Simulation summary

formula	space group	system	method	remark	result
ordered PbSe0.5Te0.5 (110)	P4/nmm	9.4 Å film	HSE06	-	electron affinity (EA) 3.57 eV
BaPtZn	P63/mmc	(11-20) surface, 8.8 Å film	r2SCAN+SOC	doubtful: it includes the strain energy of another functional's geometry	surface energy 0.75 J m-2
CuNiSb2 (10-10)	P-3m1	7.0 Å film	r²SCAN	-	surface energy 0.71 J m-2
Bi4Pt3Te2	P31m	iodine incorporated on the tellurium sublattice, 1 in 6	r²SCAN	-	ΔE_sub 0.27 eV
Sc2RhGa8	P4/mmm	neutral Sc vacancy, 33-atom cell	r²SCAN	-	mean outward NN displacement Δr around the defect -0.096 Å; maximum displacement of a host atom from its unrelaxed position 0.144 Å
Ba2ZnO2Cl2	C2/m	neutral Zn vacancy, 28-atom cell	HSE06	-	calculated energy gap between occupied and unoccupied states 2.817 eV; net μ_spin per cell 2 Bohr magnetons; maximum local spin moment 0.926 Bohr magnetons
ordered SrPd2Ge1.5Si0.5	P-4m2	-	HSE06	-	average DOS within approximately ±0.4 eV of the Fermi level 0.404 states/eV per atom
Pd2Sc3 (110)	P4/mmm	6.9 Å film	SevenNet-0 (machine-learned potential)	-	surface energy 0.93 J m-2
In3AgPt2Y3	P31m	-	r2SCAN+SOC	-	average DOS within approximately ±0.4 eV of the Fermi level 0.447 states/eV per atom
Ag2Au6Ge	Cmmm	-	r2SCAN+SOC	-	volume 17.8 Å3/atom
MnMgSi (100)	P4/nmm	7.6 Å film	BEEF-vdW	-	WF 4.46 eV
InBi3O6	R-3	sulfur incorporated on the oxygen sublattice (4-fold site), 1 in 24	HSE06	doubtful: the cell isn't fully relaxed	calculated widest gap in the density of states around EF 3.137 eV; calculated energy gap between occupied and unoccupied states 3.137 eV
YPtNi	P-62m	(10-10) surface, 11.7 Å film	r2SCAN+rVV10	-	WF 3.42 eV
Zr6C2N	P42/mnm	(100) surface, 10.8 Å film	HSE06	doubtful: it includes the strain energy of another functional's geometry	surface energy 2.48 J m-2
VIn2O5 (001)	Cmcm	15.4 Å film	r²SCAN	-	mean distance to the closest neighbouring atom 1.935 Å; vertical distance between the film's topmost and bottommost nuclei 13.68 Å; smallest interatomic separation 1.672 Å
Cd5OS4	I-4m2	(100) surface, 8.1 Å film	optPBE-vdW	doubtful: the cells may differ in a second way, such as a distortion that only some of them made, so their differences needn't come from the stated change	valence band maximum below the vacuum level 5.95 eV
Ni3CoRu2 (11-20)	P3m1	3.9 Å film	r²SCAN	-	average DOS within approximately ±0.2 eV of the Fermi level 1.061 states/eV per atom; spin polarization near the Fermi level -34.98 %; maximum local spin moment 2.079 Bohr magnetons
Sn2Si5	P1	-	r2SCAN+SOC	-	average DOS within approximately ±0.4 eV of the Fermi level 0.080 states/eV per atom
HfTi3Mo2C4N2	C2	-	r²SCAN	-	ρ 7.841 g/cm³; mean distance to the closest neighbouring atom 2.121 Å; unit-cell parameter a 5.300 Å; b-axis length 9.391 Å; c-axis length 5.297 Å; β (conventional cell) 108.6 degrees
Cr3Zn2O8 (100)	C2/m	14.2 Å film	rMS-RPBEl	doubtful: it includes the strain energy of another functional's geometry	surface energy 0.34 J m-2
ordered Rb1.5Na0.5BeF4	P-3m1	neutral fluorine vacancy defect (5-fold site), 28-atom cell	HLE17	-	net μ_spin per cell 1.029 Bohr magnetons; maximum local spin moment 0.185 Bohr magnetons
GaAgSr2	P4/mmm	-	v2-sregTM	doubtful	mean Fermi velocity ⟨vF⟩ 3.899 10⁵ m/s
Al4In2As3Sb3	Cm	-	rMGGAC	-	calculated widest gap in the density of states around EF 1.401 eV; calculated energy gap between occupied and unoccupied states 1.401 eV
CaTcF6	Fm-3m	neutral Tc vacancy, 32-atom cell	r²SCAN	-	mean outward NN displacement Δr around the defect 0.203 Å; maximum displacement of a host atom from its unrelaxed position 0.203 Å